{"compound": "HfCoAl3", "space_group": "Pnma", "method": "DFT-r2SCAN", "interband ε2 (3 eV)": 18, "interband ε2 (5 eV)": 12}
{"compound": "Hf2ZnSb", "space_group": "P21/m, No. 11", "method": "DFT-r2SCAN", "interband ε2 (3 eV)": 14, "interband ε2 (5 eV)": 11}
{"compound": "ZrAgAuIn", "space_group": "F-43m", "method": "DFT-r2SCAN", "interband ε2 (3 eV)": 15, "interband ε2 (5 eV)": 10}
{"compound": "Ba2InRhO6", "space_group": "Fm-3m, No. 225", "method": "DFT-r2SCAN", "interband ε2 (3 eV)": 2.1, "interband ε2 (5 eV)": 4.7}
{"compound": "PdIn5", "space_group": "Pmma", "method": "DFT-r2SCAN", "interband ε2 (3 eV)": 8.2, "interband ε2 (5 eV)": 3.4}
{"compound": "Nb4W3Mo4", "space_group": "C2/m", "method": "DFT-r2SCAN", "interband ε2 (3 eV)": 20, "interband ε2 (5 eV)": 24}
{"compound": "Ca3Pd2As4", "space_group": "C2/m", "method": "DFT-r2SCAN", "interband ε2 (3 eV)": 11, "interband ε2 (5 eV)": 6.0}
{"compound": "Y2RhAu", "space_group": "Amm2", "method": "DFT-r2SCAN", "interband ε2 (0.5 eV)": 46, "interband ε2 (0.75 eV)": 51, "interband ε2 (1 eV)": 33, "interband ε2 (1.25 eV)": 25, "interband ε2 (1.5 eV)": 19, "interband ε2 (2 eV)": 16}
{"compound": "Ti4V2Si3C3", "space_group": "C2/c, No. 15", "method": "DFT-r2SCAN", "interband ε2 (3 eV)": 15, "interband ε2 (5 eV)": 12}
{"compound": "Y2Pt4GaSn3", "space_group": "P-4m2, No. 115", "method": "DFT-r2SCAN", "interband ε2 (3 eV)": 10, "interband ε2 (5 eV)": 7.0}
{"compound": "La2InGa2", "space_group": "Cmmm, No. 65", "method": "DFT-r2SCAN", "interband ε2 (3 eV)": 14, "interband ε2 (5 eV)": 8.1}
{"compound": "Ba2Zn3Al5", "space_group": "Ibam", "method": "DFT-r2SCAN", "interband ε2 (0.5 eV)": 39, "interband ε2 (0.75 eV)": 24, "interband ε2 (1 eV)": 17, "interband ε2 (1.25 eV)": 17, "interband ε2 (1.5 eV)": 20, "interband ε2 (2 eV)": 21}
{"compound": "PdPtAuTe4", "space_group": "Imma", "method": "r²SCAN+rVV10", "interband ε2 (3 eV)": 10, "interband ε2 (5 eV)": 8.2}
{"compound": "YIr2Sn2", "space_group": "P4/nmm, No. 129", "method": "DFT-r2SCAN", "interband ε2 (0.5 eV)": 45, "interband ε2 (0.75 eV)": 45, "interband ε2 (1 eV)": 38, "interband ε2 (1.25 eV)": 24, "interband ε2 (1.5 eV)": 18, "interband ε2 (2 eV)": 16}
{"compound": "Sc2VC2", "space_group": "C2/c", "method": "DFT-r2SCAN", "interband ε2 (3 eV)": 12, "interband ε2 (5 eV)": 10}
{"compound": "Ti3AlN", "space_group": "Pm-3m, No. 221", "method": "DFT-r2SCAN", "interband ε2 (3 eV)": 15, "interband ε2 (5 eV)": 6.3}